Computed values

Calculations on cubic Au1 C1 Ni3 (space group Pm-3m, cubic) with GAM yield a density of states within about 0.4 eV of the Fermi level of 0.846 states/eV per atom, a spin polarisation near the Fermi level of -13.72 % and a largest spin moment on one atom of 0.229 μB.
With DFT (PBEsol), we obtain for monoclinic Ca1 F6 Ni2 (space group C2/m, monoclinic) a largest spin moment on one atom of 1.693 μB and a median energy of the optical transitions of 11.12 eV.
With DFT (PBEsol), we obtain for tetragonal Al1 Pt9 Ta2 (space group P4/mmm, tetragonal) a density of states within about 0.4 eV of the Fermi level of 0.644 states/eV per atom.
Calculations on the Zn_Al defect (site 2 of 2) in monoclinic Al4 Mg1 O7 (space group C2/c, monoclinic) (1 out of 16) with HLE17 yield a net spin moment of the cell of 1.001 μB and a largest spin moment on one atom of 0.334 μB.
Calculations on Co substituting for Ag in BaScAgS2Se (space group Cmcm) (1 in 6) with AM05 (remark: doubtful: it includes the strain energy of another functional's geometry) yield a substitution energy of 0.47 eV.
Calculations on tetragonal Cu3 Pt2 (space group P4/mmm, tetragonal) with AM05 yield a density of states within about 0.4 eV of the Fermi level of 0.802 states/eV per atom.
With optB88-vdW, we obtain for the V_O (q = 0) defect (site 1 of 2) in monoclinic Li1 O3 Ru1 (space group C2/m, monoclinic) (30-atom supercell, elemental reference states) (remark: doubtful: it includes the strain energy of another functional's geometry) a formation energy of 3.38 eV.
Calculations on tetragonal Ir5 Mo1 V4(101) surface (space group P4/mmm, tetragonal) (10.8 Å slab) with PET-OMat-S (machine-learned potential) (remark: doubtful: the cells may differ in a second way, such as a distortion that only some of them made, so their differences needn't come from the stated change) yield a surface energy of 2.63 J/m².